DFT results

* tetragonal AgCo2Ti2 (P4/mbm): r2SCAN meta-GGA EFG Vzz (Ti) 2.93 ×10²¹ V/m², ηQ(Ti) 0.33, absolute value of the nuclear quadrupole coupling constant of titanium 17.5 MHz, highest zero-field quadrupole resonance frequency of the Ti nuclei 3.70 MHz, EFG Vzz (Co) 3.44 ×10²¹ V/m², ηQ(Co) 0.05
* IrCuZn (C2/m): r2SCAN meta-GGA absolute value of the nuclear quadrupole coupling constant of zinc 12.8 MHz, highest zero-field quadrupole resonance frequency of the Zn nuclei 3.42 MHz
* monoclinic ZrPa2Ca3N6 (C2/m): HSE06 hybrid DFT calculated bandgap energy 0.00 eV
* RhSn2 (Cmce): r2SCAN meta-GGA rigidity modulus 52.9 GPa, Young's modulus (Y) 138 GPa, negative ratio of transverse to axial strain 0.30, density ρ 9.19 g/cm³, B 116 GPa, elastic anisotropy index Aᵁ 0.01; vs measured: RhSn2 (CoGe2 type): density 9.39 g/cm³ (low-temperature form)
* AuAlTe2 (Ibam): r2SCAN+rVV10 band-gap shift per unit pressure -231 meV/GPa, calculated dE_g/d ln V 4.66 eV, calculated slope of the minimum direct gap vs. ln(V/V0) 4.66 eV, B 20.2 GPa
* tetragonal W4NbTa4 (I4/mmm): r2SCAN meta-GGA heat of formation -0.06 eV/atom
* tetragonal lithium hexafluoroplatinate(IV) (P42/mnm): r2SCAN shifted to the HSE06 gap direct absorption onset at α = 1 μm⁻¹ 5.01 eV, calculated energy difference ΔE (absorption onset minus band gap) 0.21 eV, direct absorption onset at α = 10 μm⁻¹ 5.26 eV, α_dir(589 nm) 0.00 per μm, ideal solar cell efficiency for a 0.5 μm thick absorber with direct absorption only 0.0 %
* Cs2AgNpO6 (I4/mmm): r2SCAN meta-GGA (remark: Its Ag is formally divalent, but has no moment here. Opposed spins weren't tried, and may lie lower and have a far wider gap, so this state and its values may be false) me* (DOS) 3.5 m_e, effective density of states in the conduction band at 300 K 1.6e+20 cm⁻³, energy separation between the two lowest conduction bands 0.20 eV, effective mass of holes 2.5 m_e, valence band DOS mass 7.7 m_e, Nv at 300 K 5.4e+20 cm⁻³